Formula  Symmetry  System  Theory  Remark  Result
zinc-blende SiGe  F-43m  interstitial H, an ordered alloy, in the lowest form on its migration path  r2SCAN  not checked against measurements  lowest diagonal component of the elastic dipole tensor in its principal axes, for charge state +1 and a Fermi level at the valence band edge (positive if it swells the crystal) 4.2 eV; intermediate principal double-force moment of the defect (elastic dipole, positive = expansive), charge +1, Fermi level at the top of the valence band 4.2 eV; largest principal elastic dipole component, q = +1, Fermi level referenced to and set at the VBM (positive sign for lattice dilation) 8.7 eV
[CuF4(H2O)]²⁻ dissolved in water  -  square pyramidal, doublet  ωB97M-V/SMD//B3LYP-D4 with 12 explicit outer waters  -  combined IAO charge of all outer-sphere H2O molecules -0.55 e
an isolated pair of neutral Al and Se atoms  -  lowest electronic state found, spin-unrestricted  scalar-relativistic r2SCAN  -  total spin squared ⟨S²⟩ at an interatomic distance of 2 Å 0.76
clean (0001) surface of ruthenium  -  reaction [C5H5N]* + Ru(PhEt)(Et-chd) → [C5H5N]Ru(PhEt)* + Et-chd (Ru(PhEt)(Et-chd) = (1-ethyl-1,4-cyclohexadiene)(ethylbenzene)ruthenium) at a full inhibitor layer of pyridine (bound by pyridine → pyridine*; 2.5 per nm²), less one molecule per cell,, surface cell area 1.57 nm², p = 10 Pa  transition-state theory on r2SCAN+rVV10  not checked against measurements; from a constrained structure, not a true saddle; with estimated vibrations  log10 of the frequency factor for reaction of the adsorbed molecule in s⁻¹ at 250 °C 13.1; lg(k/s⁻¹) for the reaction starting from the adsorbed state, 250 °C -10.7
aqueous equilibrium [Mn(H2O)6]²⁺ + C2H4O7P2⁴⁻ ⇌ [Mn(C2H4O7P2)(H2O)4]²⁻ + 2 H2O  -  ligand, in any protonation state: 1-hydroxyethane-1,1-diphosphonate  ωB97M-V/SMD//B3LYP-D4 with 12 explicit outer waters  this method missed its lab check; the method's mean absolute error on like measurements is 1.8 log units  log stability constant (log₁₀ K) at 25 °C 14.3; ΔG° of reaction at 25 °C -81.9 kJ mol⁻¹
methylated amorphous SiO2 with 2.8 Si-CH3/nm² and 1.4 OH/nm² (model of SiOCH)  -  reaction O-[C4H12NSi]* + HfCl4 → O-HfCl3* + [C4H12NSi]Cl at a full inhibitor layer of bis(dimethylamino)dimethylsilane (bound by SiMe2(NMe2)2 + H* → SiC4H12N* + C2H7N; 0.7 per nm²), lateral cell area: 1.45 nm²  rev-vdW-DF2//r2SCAN+rVV10  not checked against measurements; one patch of a glass that a learned potential made; the slab may have a lower form  ETS relative to the separated reactants 1.42 eV; ETS − EIS, with the adsorbed state as initial state (IS) 1.84 eV; adsorbed-product state energy with respect to the isolated reactants -0.53 eV; reaction energy from the separated reactants to the separated products 0.13 eV
aqueous cleavage of the Si-O bond of Si(C3H7)(OH)2-OSiH3 (a cluster model of a low-k film or a silane's monolayer) by water (helped by H3PO4)  -  with 3 extra explicit water molecules and 1 M etchant, via an associative route  ωB97M-V/SMD//B3LYP-D4  this method missed its lab check  gas-phase electronic term ΔE‡_gas of the Gibbs energy of activation at 25 °C -3.3 kJ mol⁻¹; continuum solvation contribution to the Gibbs energy of activation at 25 °C 31.4 kJ mol⁻¹; ZPE correction to the activation free energy at 25 °C 4.7 kJ mol⁻¹; thermal contribution to the activation enthalpy (excluding zero-point energy) at 25 °C -2.3 kJ mol⁻¹; entropic contribution (−TΔS‡) to the Gibbs free energy of activation at 25 °C 62.0 kJ mol⁻¹
amorphous Ga-Zn oxide (Ga:Zn = 2:1)  -  O atom (bonded to 2 Ga and 1 Zn; 3.89 Å from the defect) at interstitial H (charge +1; as a hydroxyl; nearest metals Ga at 2.2 Å, Ga at 2.3 Å, Ga at 2.6 Å, Ga at 2.8 Å and Ga at 3.4 Å)  r2SCAN  such values missed their lab check; a learned potential made the glass  C_Q(¹⁷O) 4.42 MHz; asymmetry parameter η of the electric field gradient tensor 0.04
CH3OH(a) → CH3O(a) + H(a) on NiSi(111)-Ni/Si  -  -  optB88-vdW//rev-vdW-DF2  not checked against measurements  reaction energy for separately adsorbed reactants and products -1.41 eV
wurtzite Al0.75Sc0.25N doped with Si (12.5% of cation sites), charge-compensated by cation vacancies (4.17% of cation sites)  -  unstressed single-domain crystal, disorder represented by a single Al28Sc12Si6N48 quasirandom cell  LDA  the same calculation in r2SCAN+rVV10 missed its lab check  piezoelectric charge constant d33 16.4 pm/V; piezoelectric charge constant d31 -5.7 pm/V; piezoelectric charge constant d15 -2.6 pm/V; d33,f piezo coefficient of a clamped thin film (c-axis direction) 10.53 pm/V
amorphous HfO2 film surface with an areal OH density of 6.7/nm²  -  reaction C4H10N* + H2O → BuNH2 + OH* at a full inhibitor layer of butylamine (bound by BuNH2 + OH* → C4H10N* + H2O; 4.2 per nm²), lateral cell area: 1.19 nm²  optB88-vdW//r2SCAN+rVV10  r2SCAN+rVV10 missed its lab check on layers' densities and losses; one patch of a glass that a learned potential made  adsorbed-product state energy with respect to the isolated reactants -0.72 eV; reaction energy from the separated reactants to the separated products 0.03 eV; product desorption energy 0.75 eV
O at the Σ11 (332)[1-10] symmetric tilt grain boundary in fcc Cu  -  0.83 solute atoms per nm²  RPBE  the same calculation in r2SCAN missed its lab check  most negative segregation energy among the sites, from the most stable site in bulk Cu (negative = attractive) -0.84 eV